Calculated properties

Formula, Space group, System, Method, Remark, Mean electron mass [electron masses]
Na3AlP2, C2/c, -1.5% biaxial strain in the (001) plane, LDA, doubtful, 0.21